{"formula": "non-crystalline Al₂O₃ with 7.2 surface OH groups per square nanometer", "case": "reaction C6H4N3* + H2 → benzotriazole + H* at a full inhibitor layer of benzotriazole (bound by benzotriazole + OH* → C6H4N3* + H2O; 3.6 per nm²), 10 Pa gas pressure, 1.11 nm² cell", "xc": "transition-state theory on HSE06-D3(BJ)//r²SCAN+rVV10", "remark": "r2SCAN+rVV10 missed its lab check on layers' densities and losses; includes a surface proton's move; one patch of a glass that a learned potential made; other bonds change too; the loss may only thin the layer; the slab has a lower form", "log10 of the net rate per site in s⁻¹, ignoring competing reactions (150 °C)": -15.5, "log10 of the net rate per site in s⁻¹, ignoring competing reactions (250 °C)": -12.0, "log10 of the net rate per site in s⁻¹, ignoring competing reactions (350 °C)": -9.7, "log10 of the net rate per site in s⁻¹, ignoring competing reactions (450 °C)": -8.0}
{"formula": "Σ7 (21-30) twin boundary in WC-type MoP", "xc": "r²SCAN", "remark": "not checked against measurements", "work of separation to the crystal's plain, relaxed faces [J/m²]": 3.85, "work of cleaving the perfect crystal on the boundary's planes [J/m²]": 5.02}
{"formula": "aqueous cleavage of the Si-N bond of Si(OH)3-NH2 (a cluster model of silicon nitride) by water (helped by NH4⁺)", "case": "microsolvated by 3 extra waters, 1 mol/L etchant, associative route, not the most favorable path found", "xc": "ωB97M-V/C-PCM//B3LYP-D4", "remark": "this method missed its lab check; a structure keeps a stray imaginary mode; ωB97M-V's Si-N barriers are far below those from measured etch rates", "Gibbs energy barrier at 25 °C (largest rise from the reactants or any minimum reached first) [kJ/mol]": 54.2}
{"formula": "AlNi", "sg": "Pm-3m, #221", "case": "isolated 0.74 nm thick (111) slab, 9 atomic planes, Al termination on each side, ordered H adsorption on the top surface at 7.1 atoms nm⁻², [1-21] transport at 300 K", "xc": "PBEsol on rescaled r²SCAN geometries", "remark": "not checked against measurements", "ballistic conductance per width [G₀/nm]": 7.24, "ballistic conductance per cross-sectional area [×10¹⁵ S/m²]": 0.754, "ratio to the bulk's ballistic conductance per area": 0.718, "ratio to the bulk's conductivity (at the same constant relaxation time)": 0.608, "ratio to the clean film's ballistic conductance (along the same crystal direction)": 0.760}
{"formula": "single Cl-for-Mo substitution in the uppermost atomic plane of Mo(100)", "case": "Cl does not stay on-site when relaxed", "xc": "rev-vdW-DF2", "remark": "run without spin, though it may be magnetic; metastable, as the impurity lies lower away from the site", "height of Cl above the clean surface's top atoms [Å]": 0.70, "displacement of Cl from the lattice site [Å]": 1.44, "distance from Cl to the nearest Mo [Å]": 2.48, "Bader charge of Cl [e]": -0.63, "largest displacement of a host atom [Å]": 0.35}
{"formula": "unsupported (100) nanosheet comprising 3 cationic layers of antipolar Pbca-ZrO₂", "case": "Miller indices referred to a 10.1 × 5.3 × 5.1 Å cell, clean surface", "xc": "HSE06 on r²SCAN+rVV10 geometries", "remark": "not checked against measurements; it may have no barrier to the lower form; only metastable", "surface energy (mean of both faces) [J/m²]": 2.0, "energy relative to the bulk monoclinic (P21/c) phase [meV per cation]": 1183.1, "magnitude of the difference between its faces' vacuum levels [eV]": 0.37}
{"formula": "alpha-quartz O₂Si", "sg": "P3₂21, #154", "case": "S substituting for O (S_O), defect charge +1, electron spin 1/2, point symmetry ~C1", "xc": "HSE", "net spin on all the O atoms [electrons]": 0.17, "net spin on all the S atoms [electrons]": 0.83, "net spin on all the Si atoms [electrons]": -0.01}
{"formula": "reaction Ru(acac)3* → Ru(acac)2* + acac* on Al-terminated RuAl(100)", "case": "acac: acetylacetonate", "xc": "RPBE//rev-vdW-DF2", "remark": "the path may rise further; only an estimate, as no saddle converged", "activation barrier from the adsorbed reactant [eV]": 0.76, "energy of the transition state relative to the gas-phase reactant [eV]": -0.10}
{"formula": "porous carbon-doped oxide (SiCOH) with a methyl-to-silicon ratio of 2:3 (Si₂₇C₁₈O₄₅H₅₄ supercell)", "case": "reaction Si-CH3 + HF → Si-F + CH4 of one molecule with one Si-CH3 bond, scission of a representative 1.84 Å bond, with 3 O and 1 C around the attacked silicon and 3 H and 1 Si around the leaving carbon, whose other bonds lie 110°, 111° and 112° from it", "xc": "r²SCAN+rVV10", "remark": "this method missed its lab check on reaction energies; the glass is a bond-switching model", "free energy of reaction (each gas at 1 bar, with the by-product removed to the gas, 25 °C) [eV]": -1.51, "free energy of reaction (each gas at 1 bar, with the by-product removed to the gas, 400 °C) [eV]": -1.45, "free energy of reaction (each gas at 1 bar, with the by-product removed to the gas, 900 °C) [eV]": -1.34}
{"formula": "dissociative electron capture by gaseous MoOCl(NH₂) to give MoCl(NH₂)⁻ and atomic oxygen", "xc": "CCSD(T)//ωB97X-D3(BJ)", "remark": "not checked against measurements; a large triples correction; a ground state's spin is unsure", "thermochemical threshold energy at 0 K [eV]": 5.40}
{"formula": "single Pb atom on freestanding 1T-PtS₂ monolayer with two S vacancies at nearest sites on opposite faces", "xc": "HSE06+rVV10 on r²SCAN+rVV10 geometries", "remark": "the same calculation in r2SCAN+rVV10 missed its lab check; the empty opening is metastable", "binding energy (at its deepest site, against the free atom, positive if bound) [eV]": 4.21, "energy relative to the free atom (at the transition state for passing through) [eV]": -2.38}
{"formula": "TiN(111), with a full layer of O in the places of the next N, and H on one O in three", "case": "reaction O-H* + MoO2Cl2 → O-MoO2Cl* + HCl, 0.93 nm² cell", "xc": "r²SCAN+rVV10", "remark": "this method missed its lab check on barriers; the path was followed in a higher electronic state", "transition-state energy (relative to the separated reactants) [eV]": -0.33}
{"formula": "reaction SiCl3CH3* → SiCl2CH3* + Cl* on Si-terminated ZrSi2(021) (axes c < a < b)", "xc": "rev-vdW-DF2", "remark": "this method missed its lab check; DFT didn't follow the whole path", "activation barrier from the adsorbed reactant [eV]": 0.30, "energy of the transition state relative to the gas-phase reactant [eV]": -0.10}
{"formula": "gas-phase reaction [AgI]2 → 2 AgI", "xc": "ωB97M-V//PBE0-D3(BJ)", "remark": "not checked against measurements", "dissociation enthalpy at 298 K [kJ/mol]": 191.9, "Gibbs energy of reaction at 298 K and 1 bar [kJ/mol]": 149, "Gibbs energy of reaction at 500 K and 1 bar [kJ/mol]": 118, "Gibbs energy of reaction at 700 K and 1 bar [kJ/mol]": 86}
{"formula": "substitutional nitrogen impurity (N_O) in an amorphous oxide of Ga and Zn in the atomic ratio 5:1", "case": "in place of an O atom that had three Ga nearest neighbors at 1.87, 1.93 and 1.95 Å", "xc": "HSE", "remark": "a learned potential made the glass; not checked against measurements, and a related check on crystals missed; one site in one model", "transition level above valence band (+1/-1) [eV]": 1.95}
{"formula": "bare anatase TiO2(101)", "case": "ordered monolayer of the carboxylic acid C19H38O2 (R-COOH → RCOO* + H*, R = octadecyl, H* on a surface anion), 3.45 molecules per nm², 2 per cell", "xc": "r²SCAN+rVV10 on rev-vdW-DF2 geometries", "remark": "not checked against measurements", "reaction energy per molecule (from the uncoated surface and the gas, negative if favourable) [eV]": -2.88}
{"formula": "imidazole adsorbed on bare Cu2O(111)", "case": "associative (non-dissociative) adsorption at 0.81 nm⁻²", "xc": "ωB97M-V//r²SCAN+rVV10", "adsorption energy (negative if bound) [eV]": -2.10}
{"formula": "one N atom replacing one O atom in a-InGaZnO₄ at a reduced density of 4.75 g/cm³", "case": "O site, pre-defect bonds 1.86/1.89 Å to Ga and 2.23 Å to In, EF = EC, vs. ½N₂ and ½O₂", "xc": "HSE06 (relaxed in HSE06)", "remark": "a learned potential made the glass; not checked against measurements, and a related check on crystals missed; one site in one model; includes a lasting rearrangement of the glass", "formation energy (charge +1) [eV]": 5.38}
{"formula": "Ru_Pt point defect in suspended monolayer 1T-PtSe₂", "xc": "HSE", "highest stable charge [e]": 0.00, "lowest stable charge [e]": -1}
{"formula": "fluorosilicate glass (SiOF) with 7% F (modelled as Si36F8O68)", "case": "reaction Si-F + HCl → Si-Cl + HF of one molecule with one Si-F bond, mean over 3 typical bonds", "xc": "rev-vdW-DF2 on r²SCAN+rVV10 geometries", "remark": "the same calculation in r2SCAN+rVV10 missed its lab check on reaction energies; the glass is a bond-switching model", "reaction energy (from the free gas and the empty glass, with the by-product removed to the gas, negative if favourable) [eV]": 0.58}
{"formula": "Al₃Sc", "sg": "Pm-3m, #221", "case": "free-standing wire, 1.55 nm across and running along [110],, modeled as a periodic Al₄₈Sc₁₆ cell of 64 atoms", "xc": "r²SCAN", "remark": "not checked against measurements", "excess energy over the bulk crystal (0 K) [eV/atom]": 0.419, "excess energy per nominal surface area (0 K) [J/m²]": 1.52}
{"formula": "gaseous Sn(CH2tBu)Cl3", "case": "name: trichloro(neopentyl)tin", "xc": "B2GP-PLYP-D3(BJ)//ωB97X-D3(BJ)", "remark": "not checked against measurements", "vertical ionization energy [eV]": 10.39, "vertical electron affinity [eV]": 0.31, "adiabatic electron affinity [eV]": 1.69, "anion vertical detachment energy [eV]": 3.19}
{"formula": "beta-N₄Si₃", "sg": "P6₃/m, #176", "case": "As substituting for Si (As_Si), charge -3, atom: Si with 4 N at 1.71 to 1.79 Å and 1 As at 2.39 Å, 2.4 Å from the defect", "xc": "HSE06 ΔSCF on r²SCAN geometries", "remark": "such values missed their lab check; the frozen core may make Si's shifts 10 to 20% too large", "core-level Si 2p binding-energy shift (relative to the perfect crystal) [eV]": -2.13}
{"formula": "I₂La", "sg": "I4/mmm, #139", "case": "after r2SCAN structural relaxation", "xc": "LAK", "remark": "without dispersion, so weakly bound layers or chains may lie too far apart", "ballistic conductance per area (across the (001) plane) [×10¹⁵ S/m²]": 0.0340, "ballistic conductance per area (across the (100) plane) [×10¹⁵ S/m²]": 0.213, "ballistic conductance per area (across the (110) plane) [×10¹⁵ S/m²]": 0.240, "ballistic conductance per area (across the (101) plane) [×10¹⁵ S/m²]": 0.206, "ballistic conductance per area (across the (111) plane) [×10¹⁵ S/m²]": 0.236}
{"formula": "gas-phase reaction BMe3 → BMe2 + Me", "xc": "ωB97M-V//PBE0-D3(BJ)", "remark": "not checked against measurements", "bond dissociation enthalpy at 298 K [kJ/mol]": 439.2, "Gibbs energy of reaction at 298 K and 1 bar [kJ/mol]": 390, "Gibbs energy of reaction at 500 K and 1 bar [kJ/mol]": 355, "Gibbs energy of reaction at 700 K and 1 bar [kJ/mol]": 320}
{"formula": "HfN", "sg": "Fm-3m, #225", "case": "Ti randomly substituted for Hf, Hf-site fraction 24%, overall site fraction 12.0/100, no phonons, direction-averaged", "xc": "r²SCAN + Kubo-Greenwood on PBEsol geometries", "remark": "not checked against measurements; the extrapolation to zero broadening is over 20% unsure", "residual resistivity [μΩ cm]": 9.7, "residual resistivity per defect concentration [μΩ cm per % of sites]": 0.81}
{"formula": "SrTiO₃ (perovskite, 4 f.u. cell, 1 Hf in place of Ti)", "case": "(111) film clamped to the lattice of SrRuO3, space group P1, pseudocubic axes a ≤ b ≤ c", "xc": "GGA-PBEsol", "remark": "not checked against measurements; for one orientation of the dopants; the cell is polar, so this may be a frozen ferroelectric's response; omits the quantum motion that keeps real SrTiO3 non-polar; includes local shifts around the defects", "ionic polarization from formal charges [μC/cm²]": 9.9}
{"formula": "monoclinic HfO₂", "case": "Al-N pair (Al_Hf–N_O), charge +1, spin 1/2, on the O site with 3 Hf at a mean 2.08 Å, about C1 symmetry, nucleus: O with 1 Al at 1.87 Å and 2 Hf at 2.07 to 2.10 Å, 2.47 Å from the atom with the most spin", "xc": "HSE", "remark": "this charge is never the stable one", "isotropic ¹⁷O hyperfine coupling a [MHz]": -20.1, "axial ¹⁷O hyperfine coupling b (A∥ = a + 2b) [MHz]": -5.20, "quadrupole coupling eQVzz/h of ¹⁷O [MHz]": -1.72, "field-gradient asymmetry η": 0.57, "net spin on the atom (in its Voronoi cell) [electrons]": 0.031, "net s spin on the atom (in its PAW sphere) [electrons]": 0.002}
{"formula": "solid Zn(C19H27N2)(Me) (C19H27N2 has SMILES c1ccc([N-]C2CCCCC2)c(=NC2CCCCC2)cc1)", "case": "molecular crystal, space group P-1, 4 formula units per primitive cell", "xc": "rev-vdW-DF2", "density [g/cm³]": 1.326}
{"formula": "gaseous Os(OH)4", "case": "name: tetrahydroxoosmium", "xc": "r²SCAN-D4//ωB97X-D3(BJ)", "remark": "not checked against measurements", "anion vertical detachment energy [eV]": 2.53}
{"formula": "Ir(111)-(2×2) with 0.25 ML of O in fcc sites", "case": "C atom (bonded to 3 H and C; one of 2 alike) of intact adsorbed iPrOH, coverage 0.98 × 10¹⁴ cm⁻²", "xc": "RPBE ΔSCF on r²SCAN+rVV10 geometries", "remark": "not checked against measurements; the hole is probably overscreened in this small cell", "core-level C 1s binding-energy shift (relative to C bonded to 3 H and C in gaseous iPrOH, after adding the adsorbate-free surface's work function) [eV]": -0.27}
{"formula": "the gas-phase dissociation WI2⁻ → WI + I⁻", "xc": "ωB97M-V//ωB97X-D3(BJ)", "remark": "not checked against measurements", "dissociation energy at 0 K [eV]": 2.54}